According to DFT (PBEsol), a Ni_Rh center in MnRhSi (space group Pnma, #62) (dopant: Ni, 12.5%) has a lattice constant a of 5.830 Å, a lattice constant b of 3.742 Å, a lattice constant c of 7.144 Å, a mean distance from the doped site to its 4 nearest neighbours of 2.309 Å and a change in volume per atom of -1.688 %.
According to WC, a (0001) film of Mn₂Ga₂Si (with a thickness of about 10 Å, orientation given in the ordered crystal's own axes) has a net magnetic moment of 0.76 μB/atom.
At the r2SCAN+SOC level, Ir₂Rh (space group P-3m1, #164) shows a calculated band gap of 0.00 eV.
At the PET-OMat-S (machine-learned potential) level, Hg substituting for Ga in InGa2AlP4 (space group P-42m) (1 in 8) shows a substitution energy of 1.55 eV.